Calculated properties

Compound; Symmetry; Functional; Result
MgRh2Sn4; R-3m; r²SCAN; "mean net atomic charge of Mg from Bader analysis 1.53 e; mean net atomic charge of Rh from Bader analysis -1.19 e; mean net atomic charge of Sn from Bader analysis 0.21 e"
Rh-In compound Rh5In3; Cmmm; r²SCAN; "distance between the nearest rhodium and indium atoms 2.68 Å; dNN(Rh–Rh) 2.75 Å"